First-principles data

Within DFT-HSE06, C14H18Cl2N2O2Pd (space group P21/c) is found to have a calculated band gap Eg of 3.29 eV.
VCuGa (space group I4mm) was studied in DFT-r2SCAN, where its calculated band gap Eg equals 0.00 eV.
Within DFT-HSE06, Cs2(C6HO4Cl2)2(C6H2O4Cl2)·6H2O (space group P-1) is found to have a calculated band gap Eg of 2.04 eV.
SrPbZn2F8 (space group I-4) was studied in DFT-HSE06, where its calculated band gap Eg equals 6.55 eV.
RbCdAuSe2 (space group Cmme) was studied in DFT-HSE06, where its calculated band gap Eg equals 2.55 eV.
Within DFT-r2SCAN, Zr3Fe5P4 (space group Pm) is found to have a calculated band gap Eg of 0.00 eV.
Within DFT-HSE06, RbNaPdF6 (space group P312) is found to have a calculated band gap Eg of 4.71 eV.
CaGeVO5 (space group C2/c) was studied in r²SCAN+U, where its calculated band gap Eg equals 0.89 eV.
LiRe2O2F6 (space group C2) was studied in DFT-r2SCAN, where its calculated band gap Eg equals 0.00 eV.
Cu2PdO4 (space group P-1) was studied in DFT-HSE06, where its calculated band gap Eg equals 1.18 eV.
Within DFT-HSE06, CaBi2S4 (space group Pnma) is found to have a calculated band gap Eg of 2.11 eV.
Within DFT-HSE06, KNaAgCl3 (space group P21/m) is found to have a calculated band gap Eg of 3.91 eV.
Pd3AuSn (space group Cmcm) was studied in DFT-r2SCAN, where its calculated band gap Eg equals 0.00 eV.
Within DFT-HSE06, SbO2H5Cl6 (space group C2/c) is found to have a calculated band gap Eg of 3.18 eV.
Ag5ZnIn (space group P4/mmm) was studied in DFT-r2SCAN, where its calculated band gap Eg equals 0.00 eV.
Within r²SCAN+rVV10, C12H20O4 (space group P21) is found to have a calculated band gap Eg of 5.40 eV.